Computed values

The etch step (*O)2SiF2 + HF(g) + NH3(g) → (*O)SiF3 + *OH + NH3(g) (HF breaking the Si-O back bond, with NH3 as the proton's relay) on OH-covered amorphous SiO2 (4.1 nm⁻²) (site with one Si atom initially bonded to two F (1.58, 1.58 Å) and two O (1.59, 1.61 Å), 1.45 nm² surface cell) was studied in ωB97M-V//r2SCAN+rVV10 with a CCSD(T) cluster correction (remark: not checked against measurements; a proton is already shared or passed in the adsorbed state; one patch of a glass that a learned potential made; one site of one small amorphous model; the reference surface relaxed to a lower form; the surface is metastable, as it has a lower form), where its ΔE_co-ads of the two molecules prior to reaction (negative means binding) equals -1.32 eV.